Calculated properties

[HSE] cesium bismuth oxide Cs5BiO [Immm]: calculated smallest direct band-gap energy E_g,dir = 0.69 eV
[r²SCAN] magnesium zinc phosphide MgZn2P2 [P-3m1]: net spin moment = 0.00 Bohr magnetons per atom